DFT results

Q: What does HSE06 give for Nb₂TaSiGe₅ [C2, no. 5] (biaxially strained by +2.4% in the (001) plane, cell otherwise fixed)?
A: The theoretical band gap is 0.00 eV.

Task: estimate the r²SCAN result for MgInSnSb [P4mm, no. 99] (-0.75% uniaxial deformation along [001]).
Answer: theoretical band gap 0.00 eV

Task: estimate the r²SCAN result for Co₂PtNi [Pmma, no. 51] (under 8 GPa).
Answer: theoretical band gap 0.00 eV

Task: estimate the HSE06 result for hexagonal Pd2Ge [P-62m].
Answer: theoretical band gap 0.00 eV